With r²SCAN, we obtain for the v_V× defect (next to 1 V) in trigonal Nb3V4Sn2 (P-3m1) (36-atom cell, from the pure elements) (remark: doubtful: the cells may be in different spin or electronic states, so their differences needn't come from the stated change) a formation energy of -0.51 eV.